First-principles data

Ta$_{3}$Tl (P4/mmm), at 1.5 GPa by HSE06 (remark: without LO-TO splitting) -> maximum zone-center phonon frequency (no LO-TO splitting) 188 cm-1
Ga$_{7}$AlN$_{8}$ (R3m) by LDA -> computed lowest direct bandgap 2.117 eV
Fr$_{2}$MoOI$_{5}$ (I4mm), under uniaxial strain of -4.5% in the [110] direction by r²SCANh (remark: not the ground state) -> computed energy band gap 1.60 eV
Y$_{6}$AgAu$_{3}$In$_{2}$ (I4mm) by HSEsol -> mean atomic volume 23.7 A^3/atom